Simulation summary

r2SCAN+rVV10 predicts that MgGeO2(OH)2 (space group P2_1, no. 4) has a cell volume per atom of 8 Å³ per atom.

r²SCAN predicts that Be2Sc3O2N3(010) (space group Cmc2_1, no. 36) has a surface energy per unit area of 1.1 J m⁻².

r2SCAN+rVV10 gives P2Se3 (space group P21/c) a net magnetization of 0.0 Bohr magnetons per atom.

r2SCAN+rVV10 gives AgGa4P3Se2 (space group C2, no. 5) a crystallographic density Dx of 4.88 g/cm³, a decomposition energy (negative if stable) of 35 meV/atom and a crystal binding energy relative to isolated atoms of 3.61 eV/atom.

HSE06+D3 predicts that Ag3CuTeS (space group I2_13, no. 199) has a bulk modulus K at the HSE06 level of 58 GPa, a shear modulus (HSE06) of 13 GPa, an elastic modulus E at the HSE06 level of 36 GPa, an average elastic wave velocity vm of 1.46 km/s and a G_min of 8.6 GPa.

r²SCAN gives Li13Co8Ni8H15 (space group I4/mmm, no. 139) a computed E_gap of 0.0 eV.

r²SCAN predicts that CsFeSiO4 (space group Pmc2_1, no. 26) has a maximum local magnetic moment of 3.49 μB, a magnetization of 0.00 T and an energy change from FM to the most stable non-FM ordering of -397.8 meV per magnetic atom.

r²SCAN predicts that NbSn (space group P2_13, no. 198) has a cell volume per atom of 20 Å³ per atom.

r2SCAN+U predicts that FeVO(PO4) (space group C2/c, no. 15) has a maximum local magnetic moment of 3.52 μB, a magnetization of 0.26 T and an energy change from FM to the most stable non-FM ordering of -4 meV per magnetic atom.

PBEsol+DMFT at 600 K with U = 6.7 eV and a fixed double counting, paramagnetic predicts that Co3NiCu6 (space group R3m, no. 160) (u: 6.7, double counting: fixed, bands: pbesol, kelvin: 600) has a paramagnetic DMFT band gap of 0.0 eV, a mass enhancement m*/m from DFT+DMFT of 2.11, a coefficient of the T-linear electronic heat capacity per formula unit in DMFT of 89.0 mJ/(mol K²), a largest dynamically screened local magnetic moment along a single axis in the paramagnetic phase (DMFT) of 0.93 μB and a largest DMFT instantaneous on-site magnetic moment (z component) of 1.64 μB.

r²SCAN predicts that ZrNb4N6 (space group P6322) (no spin) has a bulk modulus of 276 GPa.

r2SCAN+rVV10 predicts that Si2Sb2Te (space group P2/c, no. 13) has a net magnetization of 0.0 Bohr magnetons per atom.

r²SCAN gives CuNb2Te4 (space group Pm, no. 6) a net magnetization of 0.0 Bohr magnetons per atom.

r²SCAN predicts that ScTa3N6 (space group P6_322, no. 182) has a ΔHf of -1.0 eV/atom.

r²SCAN gives HoOsIr2B (space group P4/mmm, no. 123) a crystallographic density Dx of 17.06 g/cm³ and an electronic DOS g(EF) of 0.291 per eV per atom.

r2SCAN+U gives TiTaO3 (space group P-1, no. 2) a cell volume per atom of 12 Å³ per atom.

r2SCAN+rVV10 gives LiScCrAs2 (space group Pnma, no. 62) a ΔHf of -0.8 eV/atom.

r²SCAN predicts that Ta2N (ditantalum nitride) (space group P-3m1, no. 164) has a bulk modulus of 292 GPa. Experimentally, Ta2N (phase not stated) has a bulk modulus of 360 GPa.

r²SCAN predicts that NbRuIn2Sn3 (space group Pmmm, no. 47) has a crystallographic density Dx of 8.14 g/cm³, a decomposition energy (negative if stable) of 243 meV/atom, a crystal binding energy relative to isolated atoms of 3.83 eV/atom and an electronic DOS g(EF) of 0.38 per eV per atom.

HSE06 gives NH4CuF3 (ammonium copper trifluoride) (space group Fdd2, no. 43) a computed E_gap of 4.4 eV.

HSE06 predicts that Cs2LiYF6 (space group Fm-3m, no. 225) has a computed min. direct gap of 9.65 eV.

r²SCAN predicts that Sr2Sc2O5 (space group Immm, no. 71) has a net magnetization of 0.0 Bohr magnetons per atom.

HSE06 predicts that B3P3N8 (space group P-1, no. 2) (treated as non-magnetic) has a ΔHf of -0.7 eV/atom.

PBEsol+DMFT at 600 K, paramagnetic predicts that MgCrN2 (space group R-3m, no. 166) (double counting: following, bands: pbesol, kelvin: 600) has a paramagnetic DMFT band gap of 0.0 eV, a mass enhancement m*/m from DFT+DMFT of 2.71, a coefficient of the T-linear electronic heat capacity per formula unit in DMFT of 8.1 mJ/(mol K²), a largest dynamically screened local magnetic moment along a single axis in the paramagnetic phase (DMFT) of 1.35 μB and a largest DMFT instantaneous on-site magnetic moment (z component) of 2.25 μB.